{"formula": "In4AuBiSe8", "sg": "#160", "xc": "r2SCAN+rVV10", "absolute value of the nuclear quadrupole coupling constant of gold [MHz]": 105, "max. NQR freq. (Au) [MHz]": 52.3}
{"formula": "IrBiS", "sg": "#29", "xc": "r2SCAN meta-GGA", "absolute value of the nuclear quadrupole coupling constant of iridium [MHz]": 142, "max. NQR freq. (Ir) [MHz]": 75.3}
{"formula": "InIrCa2N", "sg": "#123", "xc": "r2SCAN meta-GGA", "absolute value of the nuclear quadrupole coupling constant of iridium [MHz]": 768, "max. NQR freq. (Ir) [MHz]": 384}
{"formula": "IrSr3LiO6", "sg": "#15", "xc": "r2SCAN meta-GGA", "absolute value of the nuclear quadrupole coupling constant of iridium [MHz]": 464, "max. NQR freq. (Ir) [MHz]": 234}
{"formula": "CdHg3Cs2F12", "sg": "#166", "xc": "r2SCAN meta-GGA", "absolute value of the nuclear quadrupole coupling constant of mercury [MHz]": 65.0, "max. NQR freq. (Hg) [MHz]": 33.0}
{"formula": "AlAuCu", "sg": "#107", "xc": "r2SCAN meta-GGA", "absolute value of the nuclear quadrupole coupling constant of gold [MHz]": 304, "max. NQR freq. (Au) [MHz]": 152}
{"formula": "Ni2IrPd", "sg": "R-3m", "xc": "r2SCAN meta-GGA", "absolute value of the nuclear quadrupole coupling constant of iridium [MHz]": 167, "max. NQR freq. (Ir) [MHz]": 83.7}
{"formula": "Ir3Zr", "sg": "#194", "xc": "r2SCAN meta-GGA", "absolute value of the nuclear quadrupole coupling constant of iridium [MHz]": 149, "max. NQR freq. (Ir) [MHz]": 74.8}